1. BaLaMn$_{2}$O$_{6}$ (P4/mmm, tetragonal): r2SCAN+U magnetisation 0.68 T, spin polarisation at Fermi level 100 % [measured: saturation moment per atom = 0.6 μB (A-site ordered perovskite, tetragonal, in 5 T field, magnetization)]
2. V$_{12}$O$_{29}$ (C2/m, monoclinic): r2SCAN magnetisation 0.047 T, spin polarisation at Fermi level 93 %
3. Mn3BrCl7 (P3m1): r2SCAN+U+rVV10 magnetisation 0.57 T, spin polarisation at Fermi level 100 %
4. Sr$_{6}$NiRh (C2/m, monoclinic): r2SCAN+rVV10 magnetisation 0.003 T, spin polarisation at Fermi level -1 %